Calculated properties

Calculations on Fe substituting for Sn in Sn2Si3C2Ge3 in C2 (1 in 6) with SCAN+rVV10 yield a computed gap between filled and empty levels of 0.000 eV.
With HSE12s, we obtain for substitutional In on the Ag site in 2H delafossite silver aluminum oxide (doped with 25% indium) a computed gap between filled and empty levels of 0.077 eV.
With WC, we obtain for substitutional Bi on the Sn site in Cu2CdSnSe3Te in P1, #1 (sublattice concentration 1/5) a computed gap between filled and empty levels of 0.000 eV.
Calculations on a neutral Ga vacancy (site 2 of 2) in GaBP2 in P3m1, #156 (32-atom supercell) with PBE0 (remark: doubtful: the step to a band edge, which was taken from another method's bands, may not hold here) yield a computed gap between filled and empty levels of 0.000 eV.